Simulation summary

crystal & space group & system & functional & remark & C_Q(¹¹⁵In) [MHz] & net spin within the atom's Voronoi cell [electrons] \\
\hline
InGaZnO4 & P2/m & Fe on Ga's site, Ga and Zn ordered in rows, charge 0, spin 5/2, about Cs symmetry, nucleus: In with 6 O at 2.15 to 2.21 Å, 3.62 Å from the atom with the most spin, mean of 2 alike & PBEsol on HSE06 geometries & - & 147 & 0.004 \\
bixbyite indium oxide & - & complex of a fluorine-for-oxygen substitution and a missing indium atom, charge -1, spin 1/2, on the In site with 6 O at a mean 2.19 Å, about C1 symmetry, nucleus: In with 6 O at 2.08 to 2.22 Å, 2.17 Å from the atom with the most spin & r2SCAN on HSE06 geometries & this charge is never the stable one & -160 & -0.009 \\